We ran HSE06 on r²SCAN+rVV10 geometries on a free-standing (100) film of 2 cation layers cut from polar orthorhombic (Pca21) HfO2 (polar axis c, with 2 × (O replaced by 2 F) on each face per 25 Å² cell) (remark: not checked against measurements; the k-mesh can miss a band edge) and found that its electron affinity from the bulk CBM, averaged over both surfaces is 4.43 eV.
We ran r²SCAN+rVV10 on a free-standing (-111) slab of monoclinic (P21/c) ZrO2 with 5 cation layers (double-sided NH3 adsorption, 1 per side per 44 Å² cell) (remark: not checked against measurements; sensitive to the arrangement of H; the k-mesh can miss a band edge) and found that its electron affinity from the bulk CBM, averaged over both surfaces is 1.54 eV.